When C at the asymmetric 35.4° grain boundary (1 -4 1)/(-11 -4 5) (Σ27) in fcc Cu (most stable arrangement found, 9.83 solute atoms per nm²) is calculated with PBEsol (remark: not checked against measurements; the solute changed the boundary's structure; a lower structure may exist), the E_seg relative to the most stable site in bulk Cu, averaged per solute atom (negative if bound) is -1.44 eV.